DFT results

* Sn3Zr5S [P63/mcm, no. 193], neutral S-site vacancy, 36-atom cell: PBEsol (remark: doubtful: the average over energy may be far from the value at the Fermi level itself, and can even change the other way) density of electronic states g(E) within roughly 0.4 eV on either side of the Fermi level 0.520 states/eV per atom
* Zn4Pd4La3 [C2/m, no. 12], Pt-on-Pd substitution (next to 3 La and 6 Zn), 1 in 12: r2SCAN density of electronic states g(E) within roughly 0.4 eV on either side of the Fermi level 0.518 states/eV per atom
* Ti6AsPO [Cm, no. 8]: HSE06 density of electronic states g(E) within roughly 0.4 eV on either side of the Fermi level 0.458 states/eV per atom
* AgMg3Ba4 [P4/mmm, no. 123], Au-on-Mg substitution (14-fold site), 1 in 12: LDA density of electronic states g(E) within roughly 0.4 eV on either side of the Fermi level 0.893 states/eV per atom
* MgTiRhPt [P-42m]: MS-B86bl (remark: doubtful) density of electronic states g(E) within roughly 0.4 eV on either side of the Fermi level 0.613 states/eV per atom
* GaPtBa [P213, no. 198]: AM05 density of electronic states g(E) within roughly 0.4 eV on either side of the Fermi level 0.603 states/eV per atom
* CoSr2O2Cl2 [I4/mmm, no. 139], Cu-on-Co substitution, 1 in 5: r2SCAN (remark: doubtful: two programs disagree under PBEsol) density of electronic states g(E) within roughly 0.4 eV on either side of the Fermi level 0.048 states/eV per atom
* InIrHf [P-62m, no. 189], neutral Hf-site vacancy, 27-atom cell: r2SCAN density of electronic states g(E) within roughly 0.4 eV on either side of the Fermi level 0.522 states/eV per atom
* Ni4AuIn [F-43m], Zn substituting for Au, 1 in 4: r2SCAN (remark: not the ground state; doubtful) density of electronic states g(E) within roughly 0.4 eV on either side of the Fermi level 0.990 states/eV per atom
* Mg3Y3Cu2Zn [P31m], Ni substituting for Cu, 1 in 6: r2SCAN density of electronic states g(E) within roughly 0.4 eV on either side of the Fermi level 0.725 states/eV per atom
* Al3Cu [P-3m1, no. 164], In-on-Al substitution (site 5 of 7), 2.08% In: PBEsol density of electronic states g(E) within roughly 0.4 eV on either side of the Fermi level 0.373 states/eV per atom
* AlYGe [I4/mmm, no. 139], Cd-on-Al substitution, 1 in 10: HSE06 density of electronic states g(E) within roughly 0.4 eV on either side of the Fermi level 0.339 states/eV per atom
* Hf4Nb2Al3C3 [C2/c], neutral H interstitial, 24-atom cell: LAK density of electronic states g(E) within roughly 0.4 eV on either side of the Fermi level 0.280 states/eV per atom
* CuPt2 [Pnma, no. 62]: r2SCAN density of electronic states g(E) within roughly 0.4 eV on either side of the Fermi level 0.819 states/eV per atom
* Al7Rh2Ru5 [P2/m, no. 10], Si-on-Al substitution (site 3 of 4), 1 in 14: r2SCAN+rVV10 density of electronic states g(E) within roughly 0.4 eV on either side of the Fermi level 0.512 states/eV per atom
* Ga3ZnY4 [Pmm2, no. 25], Li-on-Ga substitution (site 3 of 3), 1 in 12: HSE06 density of electronic states g(E) within roughly 0.4 eV on either side of the Fermi level 0.700 states/eV per atom
* Hf2ZrNbN4 [P-6m2]: r2SCAN+SOC density of electronic states g(E) within roughly 0.4 eV on either side of the Fermi level 0.332 states/eV per atom
* Co4ScSb2 [P42/mnm, no. 136]: optPBE-vdW density of electronic states g(E) within roughly 0.4 eV on either side of the Fermi level 1.237 states/eV per atom, near-EF spin polarization -40.73 %, largest local magnetic moment (spin contribution) 0.988 Bohr magnetons
* molybdenum monophosphide [P3m1, no. 156], La-on-Mo substitution, 1 in 18: r2SCAN density of electronic states g(E) within roughly 0.4 eV on either side of the Fermi level 0.414 states/eV per atom
* δ′-Ti2N [I41/amd], V substituting for Ti, 5% V: v2-sregTM density of electronic states g(E) within roughly 0.4 eV on either side of the Fermi level 0.498 states/eV per atom
* RuPtRh4Co2Al8 [P2/m]: PBEsol density of electronic states g(E) within roughly 0.4 eV on either side of the Fermi level 0.381 states/eV per atom
* copper aluminum selenide [R3m, no. 160], Zn-on-Al substitution, 1 in 7: PBEsol density of electronic states g(E) within roughly 0.4 eV on either side of the Fermi level 0.156 states/eV per atom
* CrMnYSi2 [I-4m2, no. 119]: v2-sregTM density of electronic states g(E) within roughly 0.4 eV on either side of the Fermi level 0.695 states/eV per atom, near-EF spin polarization 15.16 %, largest local magnetic moment (spin contribution) 2.585 Bohr magnetons
* Sc4Sb3Se [Pmm2, no. 25], neutral Se-site vacancy, 32-atom cell: r2SCAN+SOC density of electronic states g(E) within roughly 0.4 eV on either side of the Fermi level 0.439 states/eV per atom